Simulation summary

With WC, we obtain for C15 ScAl2 in Fd-3m a N(E) within ~0.4 eV of E_F of 0.569 states/eV per atom.
With mTASK, we obtain for tetragonal Co2CuAl2 in I4mm a N(E) within ~0.4 eV of E_F of 0.438 states/eV per atom.
Calculations on orthorhombic Y4Ru2Zn2BC in Pmma (2 + 2 superlattice) with PBEsol yield a N(E) within ~0.4 eV of E_F of 0.474 states/eV per atom.
With r2SCAN+SOC, we obtain for hexagonal TaPt3 in P-6m2 a N(E) within ~0.4 eV of E_F of 0.635 states/eV per atom.
Calculations on hexagonal Ti2SeS in P-6m2 (1 + 1 superlattice) with N12 yield a N(E) within ~0.4 eV of E_F of 0.559 states/eV per atom.
With PBEsol, we obtain for monoclinic ZnCdSb2P2 in Pm (1 + 1 superlattice) a N(E) within ~0.4 eV of E_F of 0.340 states/eV per atom.
Calculations on orthorhombic CoNiSi2 in Pmm2 (1 + 1 superlattice) with HSE06 yield a N(E) within ~0.4 eV of E_F of 0.159 states/eV per atom, a degree of spin polarisation around E_F of -25.83 % and a largest local spin magnetic moment μ_spin of 0.773 Bohr magnetons.
With PBEsol, we obtain for tetragonal NbVRu4Zn2 in P4/mmm (1 + 1 superlattice) a N(E) within ~0.4 eV of E_F of 0.649 states/eV per atom.
When Ni (Fm-3m) is measured, the ordered moment is 0.6 μB (fcc, for Ni, 0 K, neutron diffraction) and the magnetic anisotropy constant is -0.0048 MJ/m³ (298 K, typical value). With PBEsol, we obtain for Ni a N(E) within ~0.4 eV of E_F of 1.499 states/eV per atom, a degree of spin polarisation around E_F of -68.58 %, a largest local spin magnetic moment μ_spin of 0.653 Bohr magnetons, a MAE (positive for easy axis) of 0.000 meV atom⁻¹, a MCA energy density (+ easy axis, − easy plane) of 0.000 MJ/m³ and an atomic orbital magnetic moment (most magnetic element) of 0.048 Bohr magnetons.
With r2SCAN, we obtain for trigonal In2AlGaN3As in P3m1 (1 + 1 superlattice) a N(E) within ~0.4 eV of E_F of 0.065 states/eV per atom.
Calculations on Nb2V2PdIn in Cmmm (1 + 1 superlattice) with r2SCAN yield a N(E) within ~0.4 eV of E_F of 0.798 states/eV per atom.
With BEEF-vdW, we obtain for monoclinic La2PdPtGa2N2 in P2_1/m (2 + 2 superlattice) a N(E) within ~0.4 eV of E_F of 0.357 states/eV per atom.
With BEEF-vdW, we obtain for trigonal Mg2Pt2AlGa in P-3m1 (2 + 2 superlattice) a N(E) within ~0.4 eV of E_F of 0.322 states/eV per atom.
With r2SCAN, we obtain for orthorhombic Er2B3C2 in Cmmm a N(E) within ~0.4 eV of E_F of 0.345 states/eV per atom, a degree of spin polarisation around E_F of -22.80 % and a largest local spin magnetic moment μ_spin of 2.952 Bohr magnetons.
Calculations on triclinic Hf3Zr3Pt4Ni2 in P-1 (2 + 2 superlattice) with HSE06 yield a N(E) within ~0.4 eV of E_F of 0.517 states/eV per atom.
Calculations on tetragonal MoCoRhGa in P4/mmm (2 + 2 superlattice) with PBEsol yield a N(E) within ~0.4 eV of E_F of 0.857 states/eV per atom, a degree of spin polarisation around E_F of 10.39 % and a largest local spin magnetic moment μ_spin of 0.690 Bohr magnetons.
Calculations on tetragonal YNi2SiGe in P4/nmm (1 + 1 superlattice) with LDA yield a N(E) within ~0.4 eV of E_F of 0.534 states/eV per atom.
With PBEsol, we obtain for tetragonal Fe2PtPdSi2 in P4mm a N(E) within ~0.4 eV of E_F of 0.675 states/eV per atom, a degree of spin polarisation around E_F of -65.10 %, a largest local spin magnetic moment μ_spin of 1.779 Bohr magnetons, a MAE (positive for easy axis) of 0.247 meV atom⁻¹, a MCA energy density (+ easy axis, − easy plane) of 3.109 MJ/m³ and an atomic orbital magnetic moment (most magnetic element) of 0.045 Bohr magnetons.
Calculations on tetragonal Fe2PtPdGe2 in P4mm with WC yield a N(E) within ~0.4 eV of E_F of 0.731 states/eV per atom, a degree of spin polarisation around E_F of -68.41 %, a largest local spin magnetic moment μ_spin of 1.910 Bohr magnetons, a MAE (positive for easy axis) of 0.185 meV atom⁻¹, a MCA energy density (+ easy axis, − easy plane) of 2.152 MJ/m³ and an atomic orbital magnetic moment (most magnetic element) of 0.054 Bohr magnetons.
With optB86b-vdW, we obtain for trigonal HfZrNi2Cu2Al2 in P-3m1 (2 + 2 superlattice) a N(E) within ~0.4 eV of E_F of 0.525 states/eV per atom.
With LDA, we obtain for orthorhombic Ti2I5Br in Amm2 a N(E) within ~0.4 eV of E_F of 0.942 states/eV per atom.
Calculations on CoPdPt6Si4 in Pm with r2SCAN yield a N(E) within ~0.4 eV of E_F of 0.315 states/eV per atom.
Calculations on tetragonal LaAuCuSn2 in P4/nmm with PBEsol (remark: doubtful) yield a N(E) within ~0.4 eV of E_F of 0.362 states/eV per atom.
With r2SCAN, we obtain for trigonal ScInAl2Sb4 in P3m1 (1 + 1 superlattice) a N(E) within ~0.4 eV of E_F of 0.281 states/eV per atom.
With OFR2, we obtain for orthorhombic CrW3 in Immm a N(E) within ~0.4 eV of E_F of 0.560 states/eV per atom.
With r2SCAN, we obtain for cubic HfTiCr4 in F-43m (1 + 1 superlattice) a N(E) within ~0.4 eV of E_F of 0.621 states/eV per atom, a Voigt–Reuss–Hill shear modulus of 72.89 GPa, an E_Hill of 195.7 GPa, an isotropic Poisson ratio (VRH) of 0.342, a longitudinal sound speed in the polycrystalline material of 5.936 km s⁻¹ and a S-wave velocity of the polycrystalline material of 2.908 km s⁻¹.
Calculations on NiSnN2 in I-42d with LAK (remark: doubtful: a missing or small moment may come from starting with too little spin, or none) yield a N(E) within ~0.4 eV of E_F of 0.770 states/eV per atom.
With SCAN, we obtain for orthorhombic VWBC in Pmn2_1 (1 + 1 superlattice) a N(E) within ~0.4 eV of E_F of 0.292 states/eV per atom.
Calculations on D022 TiAl3 in I4/mmm with LDA yield a N(E) within ~0.4 eV of E_F of 0.464 states/eV per atom.
Calculations on tetragonal Y6Ru4ZnCd in P4/mmm (1 + 1 superlattice) with WC (remark: doubtful: differences from other cells or methods may come from unequal k-meshes, smearings or other settings) yield a N(E) within ~0.4 eV of E_F of 0.652 states/eV per atom.
Calculations on rhombohedral Mg2PdCu3 in R-3m with vdW-DF2 yield a N(E) within ~0.4 eV of E_F of 0.320 states/eV per atom.
Calculations on tetragonal Ta2V in P4/mmm with AM05 yield a N(E) within ~0.4 eV of E_F of 1.500 states/eV per atom.